First-principles data

Crystal & Space group & System & Method & Result & measured \\
\hline
AlAs$_2$B & No. 160 & - & PET-OMAD-S (machine-learned potential) & volume 18.2 Å³ per atom & - \\
Ca$_2$OS & No. 123 & - & GGA-PBEsol & shear modulus (Hill average) 53.17 GPa; Young's modulus (Hill average) 129.2 GPa; highest zone-centre vibration of the computed cell 367.7 cm⁻¹; Poisson's ratio (Hill average) 0.215; longitudinal speed of sound in a polycrystal 7.124 km/s; transverse speed of sound in a polycrystal 4.290 km/s & - \\
hexagonal B$_2$Nb & - & -1% [11$\bar{2}$0] uniaxial strain & GGA-PBEsol & lattice constant c 3.301 Å; density 7.005 g/cm³; mean distance to the nearest neighbour 1.991 Å; shortest distance from Nb to its first shell of neighbours 2.423 Å; longest distance from Nb to its first shell of neighbours 2.434 Å; mean transverse strain 0.238 % & unstrained B2Nb (hexagonal, P6/mmm): density 6.98 g/cm³; unstrained B2Nb (ε, hexagonal, P6/mmm): a = 3.089, c = 3.303 Å \\
N$_3$Rb & No. 123 & +3% (100) biaxial strain, out-of-plane dimension fixed & r²SCAN & mean distance to the nearest neighbour 1.680 Å; shortest distance from N to its first shell of neighbours 1.183 Å; longest distance from N to its first shell of neighbours 1.183 Å & - \\